Computed values

compound	system	method	remark	result
clean Co(0001) surface	reaction Mo(MeCp)(CO)2(NO) → Mo(MeCp)(CO)2* + NO* (Mo(MeCp)(CO)2(NO) = dicarbonyl(methylcyclopentadienyl)(nitrosyl)molybdenum), in-plane cell area 0.84 nm²	optB88-vdW//r2SCAN+rVV10	not checked against measurements; other bonds change too	reaction energy (from the separated reactants to the adsorbed products) -3.15 eV
TiN (100), bare	reaction [C2H5S]* + MoO2Cl2 → Cl* + [C2H5S]MoO2Cl at a full inhibitor layer of ethanethiol (bound by EtSH → C2H5S* + ½ H2; 5.0 per nm²), in-plane cell area 1.78 nm²	r2SCAN+rVV10	not checked against measurements; other bonds change too	reaction energy (from the separated reactants to the separated products) 0.03 eV
amorphous SiO2 film surface with an areal OH density of 4.1/nm²	reaction [C2H3O2]* + Ru(EtCp)2 → EtCp* + [C2H3O2]Ru(EtCp) (Ru(EtCp)2 = bis(ethylcyclopentadienyl)ruthenium) at a full inhibitor layer of acetic acid (bound by AcOH + OH* → C2H3O2* + H2O; 3.4 per nm²), in-plane cell area 1.45 nm²	ωB97M-V//r2SCAN+rVV10	not checked against measurements; one patch of a glass that a learned potential made; the slab has a lower form	reaction energy (from the separated reactants to the adsorbed products) 2.04 eV; reaction energy (from the separated reactants to the separated products) 3.06 eV
the reaction CH3OH* → CH2OH* + H* on Si-terminated C49-TiSi2(021) (axes a < c < b)	-	r2SCAN+rVV10//rev-vdW-DF2	not checked against measurements	reaction energy (each species adsorbed separately) -0.76 eV
the reaction O2* → 2 O* on Ir(111) precovered with 1.9 CH2CHCH2 per nm²	1.03 nm² cell	optB88-vdW//rev-vdW-DF2	not checked against measurements	reaction energy (each species adsorbed separately) -2.20 eV
a-Sc2O3	reaction Sc-O + H2O → Sc-OH + H-O of one molecule with one Sc-O bond, one typical site with d(Sc–O) = 2.31 Å, CN(attacked Sc) = 7 O, CN(leaving O) = 4 Sc, ∠Sc–O–Sc = 90°, 100° and 132° to this bond	r2SCAN on r2SCAN+rVV10 geometries	the same calculation in r2SCAN+rVV10 missed its lab check on reaction energies; a learned potential made the glass; other bonds change too; the search is unsure in glasses with a metal	reaction energy (from the free gas and the empty glass, negative if favourable) 1.41 eV
AlN(0001), with NH2 on three in four of the top Al atoms and NH3 on the rest	etch step *Al + *NH2 + HI(g) → *Al-I + NH3(g) (HI turning NH2 into NH3), 1.00 nm² cell	RPBE//r2SCAN+rVV10	not checked against measurements; the polar slab has an unscreened field	reaction energy (from the separated reactants to the separated products, at the best site found) -0.17 eV; reaction energy (from the separated reactants to the adsorbed products, before desorption) 0.18 eV
amorphous HfO2 film surface with an areal OH density of 6.7/nm²	reaction [C2H5O]* + Hf(OtBu)4 → OtBu* + [C2H5O]Hf(OtBu)3 (Hf(OtBu)4 = tetrakis(tert-butoxo)hafnium) at a full inhibitor layer of ethanol (bound by EtOH + OH* → C2H5O* + H2O; 5.9 per nm²), in-plane cell area 1.19 nm²	HSE06-D3(BJ)//r2SCAN+rVV10	not checked against measurements; one patch of a glass that a learned potential made; the separated products may be too high	reaction energy (from the separated reactants to the separated products) 0.61 eV